Simulation summary

Formula & Symmetry & Method & Remark & Formation energy referenced to the I4/mmm phases of LiAg$_{3}$ and LiAu$_{3}$ [meV per atom] \\
\hline
orthorhombic LiAgAu$_{2}$ & No. 22 & WC & doubtful: it includes the strain energy of another functional's geometry & -28.36 \\